| Formula | Symmetry | System | Method | Remark | Equilibrium activation energy for diffusion by the Ni vacancy mechanism, relative to its most stable site (Ni-rich limit) [eV] | Si-rich equilibrium activation enthalpy of diffusion via V_Ni, with its most stable site as the zero of energy [eV] |
|---|---|---|---|---|---|---|
| trinickel silicide (Ni₃Si) | Pm-3m, #221 | solute Y atoms, chemical-potential range limited by precipitation of the pure elements or by vacancies forming spontaneously, without other compounds as competing phases | optB86b-vdW on r2SCAN geometries | the same calculation in r2SCAN missed its lab check | 4.07 | 1.48 |